{"formula": "GaInP2 (11-20)", "sg": "No. 156", "case": "4.0 Å thick", "xc": "PET-OMat-S (machine-learned potential)", "surface energy γ [J/m2]": 0.45}
{"formula": "SnGaAg4", "sg": "No. 12", "case": "neutral B at an interstitial site (B_i), pure-element reservoirs, 24-atom supercell", "xc": "hybrid DFT (HSE06)", "remark": "doubtful: it includes the strain energy of another functional's geometry", "formation energy E_f [eV]": 2.12}
{"formula": "In2PSb", "sg": "C2", "case": "(100) surface, 10.9 Å film", "xc": "hybrid DFT (HSE06)", "surface energy γ [J/m2]": 0.52}
{"formula": "SrCo2N2", "sg": "I4/mcm", "case": "(101) surface, 12.1 Å film", "xc": "PBEsol+U", "remark": "doubtful: it includes the strain energy of another functional's geometry", "surface energy γ [J/m2]": 1.25}
{"formula": "SnZnCa", "sg": "No. 216", "case": "neutral Zn vacancy (VZn), pure-element reservoirs, 24-atom supercell", "xc": "DFT (PBEsol)", "formation energy E_f [eV]": 0.48}
{"formula": "BaSbAs2", "sg": "No. 12", "case": "Pb substituting for Sb (PbSb), 1/8 substitution", "xc": "mTASK", "mean density of states in a window of roughly ±0.4 eV centred on E_F [states/eV per atom]": 0.152}
{"formula": "Sb4In2Se3S5Cl2", "sg": "No. 1", "xc": "PET-OMAD-S (machine-learned potential)", "arithmetic mean of the Voigt and Reuss shear moduli [GPa]": 25.61, "E_Hill [GPa]": 64.49, "maximum zone-centre vibrational frequency of the computational cell [cm-1]": 278.1, "mixing energy relative to Sb2InSe4Cl and Sb2InS4Cl in the C2/m structure [meV/atom]": 7.670, "ν_VRH": 0.259, "longitudinal acoustic velocity (polycrystalline average) [km/s]": 3.829}
{"formula": "Zr2Hf3SSe9", "sg": "No. 156", "case": "Cl substituting for Se (ClSe) (site 1 of 9), 1/36 substitution", "xc": "DFT (r2SCAN)", "remark": "doubtful", "total magnetization of the cell [Bohr magnetons]": 0.304, "maximum spin magnetic moment on a single atom [Bohr magnetons]": 0.054}